Computed values

Calculations on Mg4Pd3In (P4/mmm) (on the lattice of Mg4Ag3In) with HSE06 yield a calculated electronic band gap of 0.0 eV.

With optB88-vdW, we obtain for TiAg3 (P63/mmc, hexagonal) a calculated electronic band gap of 0.0 eV.